Computed values

N1 Nb3 (P-6m2) (on the lattice of Re3N) was studied in PBEsol, where its mean density of states in a window of roughly ±0.2 eV centred on EF equals 0.765 states/eV per atom and its average electron speed at the Fermi level equals 3.943 10⁵ m/s.
Ta2AsP (Pmc21) (on the lattice of Mo2AsP) was studied in PBEsol, where its mean density of states in a window of roughly ±0.2 eV centred on EF equals 0.251 states/eV per atom.
Ag1 Si1 Y2 (Amm2) was studied in WC, where its mean density of states in a window of roughly ±0.2 eV centred on EF equals 0.782 states/eV per atom and its average electron speed at the Fermi level equals 2.514 10⁵ m/s.
Ir2 Pd1 Zr1 (P4/mmm) was studied in BEEF-vdW, where its mean density of states in a window of roughly ±0.2 eV centred on EF equals 0.767 states/eV per atom, its average electron speed at the Fermi level equals 4.320 10⁵ m/s, its direction-averaged Drude plasma frequency equals 5.366 eV, its in-plane Drude plasma frequency equals 5.601 eV, its Drude plasma energy ħω_p along the c axis equals 4.862 eV and its direction-averaged ρλ equals 9.045 10⁻¹⁶ Ω m².
Within HSE06, Cd1 Ga1 Zr4 (I422) (+2% uniaxial strain along [110]) is found to have a mean density of states in a window of roughly ±0.2 eV centred on EF of 0.589 states/eV per atom, an energy relative to the unstrained structure of 3.537 meV/atom and a uniaxial stress (tension positive) of 2.605 GPa.
Bi4 Cd1 Ge2 Zn1 (I-4) (-4.5% biaxial strain in the (001) plane, other dimensions held) was studied in rMS-RPBEl, where its mean density of states in a window of roughly ±0.2 eV centred on EF equals 0.104 states/eV per atom.
Within HSE06+D3(BJ), S1 Sn1 Te1 (R-3m) (on the lattice of TiSTe) is found to have a mean density of states in a window of roughly ±0.2 eV centred on EF of 0.347 states/eV per atom.
Within MS-PBEl, Ca2 Hf1 Sb4 Zr1 (P2/m) is found to have a mean density of states in a window of roughly ±0.2 eV centred on EF of 0.222 states/eV per atom.
Pt2Si (I4/mmm) was studied in AM05, where its mean density of states in a window of roughly ±0.2 eV centred on EF equals 0.249 states/eV per atom and its average electron speed at the Fermi level equals 10.47 10⁵ m/s.
VW (Fd-3m) was studied in r2SCAN, where its mean density of states in a window of roughly ±0.2 eV centred on EF equals 0.911 states/eV per atom and its average electron speed at the Fermi level equals 5.055 10⁵ m/s.
N1 Sc1 Zr1 (P-6m2) (-0.75% biaxial strain in the (11-20) plane) was studied in r2SCAN, where its mean density of states in a window of roughly ±0.2 eV centred on EF equals 0.329 states/eV per atom, its energy relative to the unstrained structure equals 1.549 meV/atom and its ⟨σ∥⟩ (tension positive) equals -2.116 GPa.
Mo2 S3 Se3 V1 (P3m1) was studied in rVV10+SOC (remark: doubtful), where its mean density of states in a window of roughly ±0.2 eV centred on EF equals 0.481 states/eV per atom and its maximum local spin moment equals 0.609 Bohr magnetons.